At the DFT (PBE) level, WNa4O5 (space group #15) shows a density of 4.45 g/cm³, an energy above competing phases of 12 meV/atom and a cohesive energy of 4.80 eV/atom.